AlZnIr₂Fe₂Ti₂ [P-4m2, no. 115] by DFT-r2SCAN => d ln μ/d ln V of the magnetic moment μ 4.56, bulk modulus under hydrostatic loading 190 GPa
PrSiP₃ [Pna2₁, no. 33] by DFT-r2SCAN (remark: 4f levels left out) => pressure derivative of the band gap -45.7 meV/GPa, theoretical dE_g/d ln V 3.02 eV, theoretical direct band gap deformation potential ∂E_g,dir/∂ln V 0.46 eV, bulk modulus under hydrostatic loading 66.2 GPa
BaAuF6 [P-1] by DFT-r2SCAN => 11 component of the elastic stiffness tensor in Voigt notation 85.2 GPa, 12 component of the elastic stiffness tensor in Voigt notation 29.7 GPa, 13 component of the elastic stiffness tensor in Voigt notation 29.2 GPa, 22 component of the elastic stiffness tensor in Voigt notation 55.1 GPa, 23 component of the elastic stiffness tensor in Voigt notation 32.8 GPa, 33 component of the elastic stiffness tensor in Voigt notation 63.4 GPa
PrHAt₂ [R3m, no. 160] by r²SCAN+rVV10 shifted to the HSE06 gap (remark: 4f levels left out) => threshold energy for direct absorption of 1 per micrometer 3.52 eV, theoretical onset–gap separation (E_onset − E_gap) 0.32 eV, threshold energy for direct absorption of 10 per micrometer 3.63 eV, absorption coefficient at 589 nm from direct transitions 0.00 per μm, ideal PCE at 0.5 μm absorber thickness (direct transitions only) 1.1 %
CuNi₄Ti [F-43m, no. 216] by DFT-r2SCAN => intensity reflection coefficient at 450 nm 63 %, intensity reflection coefficient at 550 nm 59 %, intensity reflection coefficient at 633 nm 66 %, intensity reflection coefficient at 650 nm 67 %
Cs2NiWS4 [Fddd] by r²SCAN+rVV10 => mean atoms-in-molecules (AIM) charge on Cs 0.82 e, mean atoms-in-molecules (AIM) charge on Ni 0.36 e, mean atoms-in-molecules (AIM) charge on W 1.62 e, mean atoms-in-molecules (AIM) charge on S -0.91 e
Mo₃NbTi₂ [Cmmm, no. 65] by DFT-r2SCAN => unscreened Drude plasma frequency ħω_p 6.09 eV, minimum Drude plasma frequency over polarization directions 5.62 eV, energy of the lowest plasmon mode 11.01 eV, plasmonic figure of merit −ε′/ε″ at 633 nm 0.14, α_s (opaque sample) 31 %, T_lum (film thickness 10 nm) 22 %
MgTlIO₆ [P312, no. 149] by DFT-r2SCAN => theoretical bandgap energy 0.9 eV
C₁₃H₁₀Ag₃As₂NO₅ [P-1, no. 2] by r²SCAN+rVV10 => electron band mass 1.90 m_0
TbO₂H₂Cl [P2₁/m, no. 11] by DFT-r2SCAN => 46 component of the elastic stiffness tensor in Voigt notation 4.9 GPa
NaCsO [P4/nmm, no. 129] by r²SCAN+rVV10 => energy offset between the first and second valence bands 0.00 eV
ordered Mg₀.₅Zn₀.₅Se [P3m1, no. 156] by r²SCAN+rVV10 => electron effective mass for density of states calculations 0.16 m_0, conduction-band effective DOS at 300 K 1.7e+18 cm⁻³, energy separation to the next conduction band 1.78 eV, m_h* 1.2 m_0, hole DOS mass m_dh 2.1 m_0, effective density of states in the valence band at 300 K 7.4e+19 cm⁻³
Ac2IrTe [R-3m] by r²SCAN+rVV10 => electric field gradient V_zz at Ac -7.19 ×10²¹ V/m², (V_xx − V_yy)/V_zz at the Ac site 0.00, electric field gradient V_zz at Te 8.09 ×10²¹ V/m², (V_xx − V_yy)/V_zz at the Te site 0.00
Rb3NaMn2Br8 [P-3m1] by r²SCAN+U+rVV10 => hole effective mass in the ab plane 1.6 m_0
Sn₄Sb₂P [R-3m, no. 166], Sb-121 Mossbauer data by r²SCAN+rVV10 => Sb isomer shift relative to InSb -0.75 mm/s, Sb quadrupole coupling constant -1.24 mm/s, electric field gradient V_zz at Sb 2.84 ×10²¹ V/m², (V_xx − V_yy)/V_zz at the Sb site 0.00
BaTi₂P₄O₁₄ [C2/c, no. 15] by r²SCAN+U => m_e* along c 2.1 m_0